transition-state theory on r2SCAN+rVV10 run on bare TiN(100), reaction MoO2Cl2 → MoO2Cl* + Cl* at a full inhibitor layer of hexafluoroacetylacetone (enol) (bound by Hhfac → C5HO2F6* + ½ H2; 2.8 per nm²), 1.78 nm² cell, gas at 10 Pa (remark: not checked against measurements; from a constrained structure, not a true saddle; its electronic state is in doubt; the top may be a constrained point on the way into the layer; with estimated vibrations) finished: Arrhenius E_a of the reaction from the adsorbed state at 400 °C = 1.02 eV, log10(k/s⁻¹) from the adsorbed state at 400 °C = 2.9, log10 of the reverse rate constant in s⁻¹ at 400 °C = 8.0, log10 of the forward turnover frequency in s⁻¹ at 400 °C, neglecting the reverse reaction = -7.4